Computed values

According to optB86b-vdW on r2SCAN geometries, scandium diffusion by exchange with a vacancy in ruthenium monosilicide in Pm-3m, no. 221 (substituting for Si, as a complex with a vacant Si site) (remark: not checked against measurements) has a solute-vacancy binding energy (positive if they attract) of 0.03 eV. According to DD-RSH-CAM, substitutional silicon on the indium site in ordered In0.25Al0.75As in P-43m, no. 215 (ordered alloy) has a distance from the Si atom to its nearest neighbour, As (charge -1) of 2.41 Å and a displacement of the Si atom from the lattice site (charge -1) of 1.36 Å.